Calculated properties

DFT-r2SCAN predicts that Ti4V2Co5Ir [Cm, #8] has a magnetic moment per atom of 0.66 Bohr magnetons per atom.
PBEsol+DMFT predicts that a (0 0 1) slab of FePt2 [I4/mmm, #139] (5.7 Å thick) has a largest long-lived d-shell local moment in the paramagnetic state of 2.783 Bohr magnetons and a maximum instantaneous local moment of a d shell of 2.966 Bohr magnetons.
DFT (LDA) predicts that Mn incorporated on the Co sublattice (site 1 of 2) in Ru7Co3 [P-6m2, #187] (16.7% Mn-doped) has a DOS within ~0.4 eV of E_F of 1.057 states/eV per atom, a spin polarization P close to the Fermi level of -1.92 % and a largest atomic spin magnetic moment of 0.961 Bohr magnetons.
OFR2 predicts that RuN2 [Pnnm] has an average volume per atom of 8.9 Å³/atom.
DFT-PBEsol gives a neutral vacant Ni site (site 3 of 3) in CrNi7 [P4/mmm, #123] (supercell size: 32 atoms) (remark: doubtful) a spin polarization P close to the Fermi level of -28.10 % and a net spin magnetization integrated over the cell of 0.324 Bohr magnetons.
DFT-r2SCAN predicts that Gd incorporated on the Y sublattice in Y2TaPt9 [P4/mmm, #123] (site fraction 1/4) has a substitution energy of 0.30 eV.
MS1 gives the (110) surface of NiCu2Zn3 [P4/mmm] (3.7 Å film) a computed bandgap energy of 0.00 eV.
SevenNet-l3i5 (machine-learned potential) predicts that V12AlSn3 [Fm-3, #202] has a formation enthalpy of -0.09 eV atom⁻¹.
rMS-RPBEl gives Lu substituting for Ti in 1T-TiSe2 [P-3m1] (11.1% Lu) a DOS within ~0.4 eV of E_F of 0.202 states/eV per atom.
DFT-HSE06 gives neutral interstitial O in Cd2SSe [R3m, #160] (supercell size: 48 atoms) a max. displacement of host atoms of 0.614 Å.
optB88-vdW gives a neutral vacant Al site (site 1 of 3) in CoPtNi3Al3 [Pm, #6] (supercell size: 24 atoms) a DOS within ~0.4 eV of E_F of 0.720 states/eV per atom.
r2SCAN+D3(BJ)-ATM predicts that V3Al [Pm-3n, #223] has a DOS within ~0.4 eV of E_F of 1.414 states/eV per atom.
HSE06+D3(BJ) predicts that a neutral Se vacancy (site 7 of 7) in Ga4Al4TeSe7 [P3m1] (48-atom cell, from the pure elements) (remark: doubtful: it includes the strain energy of another functional's geometry) has an E_f of 3.59 eV.
r2SCAN+SOC gives Au incorporated on the Ta sublattice in C40 TaSi2 (16.7% Au-doped) a DOS within ~0.4 eV of E_F of 0.278 states/eV per atom.
BEEF-vdW predicts that a (0 1 0) slab of Sc6AsS5 [C2/m, #12] (5.5 Å thick) has a DOS within ~0.2 eV of E_F of 0.580 states/eV per atom.
HSEsol gives the (100) surface of Sr3Mg2Zn7 [C2/m] (14.0 Å film) a work function Φ of 3.06 eV.
r2SCAN+SOC gives a (0 1 0) slab of Ti5Sb [Cmmm, #65] (6.5 Å thick) a work function Φ of 4.56 eV.
HSE12s gives a neutral P vacancy (6-fold site) in MnCo6P4 [P-6m2] (33-atom cell) a DOS within ~0.4 eV of E_F of 0.210 states/eV per atom, a spin polarization P close to the Fermi level of 59.98 %, a net spin magnetization integrated over the cell of 34 Bohr magnetons and a largest atomic spin magnetic moment of 4.436 Bohr magnetons.
DFT-r2SCAN gives Ag incorporated on the Fe sublattice (site 2 of 4) in Fe13Ge3 [Pm-3m, #221] (site fraction 1/26) a substitution energy of 2.09 eV.
DFT-r2SCAN predicts that Fe incorporated on the Ni sublattice in Ti4NiC2 [Cmcm, #63] (site fraction 1/6) has a substitution energy of 1.06 eV.
DFT-r2SCAN gives a neutral Zn self-interstitial in CdHg4ZnS6 [Cm, #8] (supercell size: 36 atoms) a computed maximum gap around the Fermi energy of 0.428 eV and a computed E_gap (HOMO-LUMO) of 0.000 eV.
DFT-HSE06 predicts that Ti8Ni2CuAg [I4/mmm, #139] has a computed bandgap energy of 0.00 eV.
DFT-HSE06 predicts that Ca3PbGe2O8 [C2, #5] (remark: doubtful: the cell and its end members may not have kept one structure) has an alloy formation enthalpy from the Fddd parent compounds Ca2GeO4 and Pb2GeO4 of 10.52 meV atom⁻¹.
r2SCAN+rVV10 predicts that an ultrathin sheet of RhMn3Te8 [R-3m, #166] (N = 2 layers) has a mean nearest-neighbor separation of 2.668 Å, a vertical distance between the top and bottom atoms of 9.498 Å and an average interlayer spacing of 6.375 Å.